DFT results

Y2MgSiSe6 (R-3)
functional: DFT (PBEsol)
directional harmonic mean hole mass ⟨1/mh*⟩⁻¹: 0.228 m_e

Na3SiH7 (P4/mbm)
functional: DFT (PBEsol)
directional harmonic mean hole mass ⟨1/mh*⟩⁻¹: 3.118 m_e

MgSnF6 (P-31c)
functional: r2SCAN meta-GGA
remark: doubtful
directional harmonic mean hole mass ⟨1/mh*⟩⁻¹: 5.464 m_e

NbAg3S3Se (R3m)
functional: r2SCAN meta-GGA
directional harmonic mean hole mass ⟨1/mh*⟩⁻¹: 0.739 m_e
Hill shear modulus: 11.40 GPa
Young's modulus (Voigt–Reuss–Hill average): 29.56 GPa
C11: 39.76 GPa
C12: 15.17 GPa

CaNaP (F-43m)
functional: r2SCAN meta-GGA
remark: doubtful
directional harmonic mean hole mass ⟨1/mh*⟩⁻¹: 3.313 m_e

MgRaSbH (P3m1), on the lattice of RaMgAsH
functional: SCAN+rVV10
directional harmonic mean hole mass ⟨1/mh*⟩⁻¹: 0.399 m_e

CdSiP2 (I-42d), -1.6% uniaxial strain along [110]
functional: DFT (PBEsol)
directional harmonic mean hole mass ⟨1/mh*⟩⁻¹: 0.269 m_e
E(ε) − E(0): 1.794 meV/atom
stress along the uniaxial loading direction (positive for tension): -1.728 GPa
experiment: unstrained CdSiP2 (chalcopyrite, I-42d): hole mass 0.7 m_e

H2TeNF5 (P21), at 1.5 GPa
functional: r2SCAN+D3(BJ)
directional harmonic mean hole mass ⟨1/mh*⟩⁻¹: 4.247 m_e

CaO2 (Pna21)
functional: r2SCAN meta-GGA
remark: doubtful
directional harmonic mean hole mass ⟨1/mh*⟩⁻¹: 3.651 m_e

Sr2LuFeO6 (Fm-3m)
functional: r2SCAN meta-GGA
remark: not the ground state; doubtful
directional harmonic mean hole mass ⟨1/mh*⟩⁻¹: 1.526 m_e

Sc2YAlO6 (R-3)
functional: r2SCAN meta-GGA
remark: doubtful
directional harmonic mean hole mass ⟨1/mh*⟩⁻¹: 1.486 m_e

tetragonal CHN (I4mm)
functional: r2SCAN+D3(BJ)
remark: doubtful
directional harmonic mean hole mass ⟨1/mh*⟩⁻¹: 2.739 m_e